formula; symmetry; system; experiment; method; remark; result
RbMg4Sb3; P4/mmm; neutral Sb vacancy (VSb) (4-fold site), simulation box of 32 atoms; -; HSE06; doubtful; "computed widest gap near the Fermi level 0.809 eV; net spin moment of the cell 1 μB"
Sb3Se4; R-3m; -; -; r2SCAN+rVV10; doubtful: it includes the strain energy of another functional's geometry; formation energy -0.2 eV/atom
CaPd4Au8; C2/m; neutral Au interstitial, 26-atom cell, from the pure elements; -; r2SCAN+SOC; doubtful: it includes the strain energy of another functional's geometry; formation energy 1.2 eV
TiMo3; -; (010) surface slab, approx. thickness: 9 Å, orientation: {110} (parent cubic basis); -; HSE12s+SOC; -; density of states within about 0.2 eV of the Fermi level 0.762 states/eV per atom
germanium monosulfide; -; 2D slab; -; r2SCAN; -; "computed widest gap near the Fermi level 2.822 eV; computed gap between filled and empty levels 2.822 eV"
Ba2La4As3N2; I4/mmm; (101) surface, 4.8 Å film; -; HISS; doubtful: it includes the strain energy of another functional's geometry; surface energy 0.6 J/m2
ordered InP0.25As0.25Sb0.5; P3m1; -; -; mBEEF; -; computed gap between filled and empty levels 0.000 eV
hexagonal lithium potassium sulfate; -; substitutional P impurity at the O site (PO) (2-fold site), 1-in-24 replacement; -; mBEEF; doubtful: it includes the strain energy of another functional's geometry; substitution energy 6.3 eV
A-lanthanum oxide; -; substitutional Si impurity at the O site (SiO) (6-fold site), dopant: Si, 5.56%; -; r2SCAN; doubtful: two programs disagree under PBEsol; largest spin moment on one atom 0.477 μB
Ca2Zn3; P4/mbm; (100) surface, 7.0 Å film; -; r2SCAN; doubtful; density of states within about 0.2 eV of the Fermi level 0.650 states/eV per atom
ordered Mg0.5Zn0.5O(100) surface; Pna2_1; 5.7 Å thin film; Mg0.5Zn0.5O (alloy): band gap = 4.5 eV (film); HSE06; -; computed band gap 3.8 eV
AlB3N4(11-20) surface; R3m; 5.4 Å thin film; -; PBEsol; -; electron affinity 2.4 eV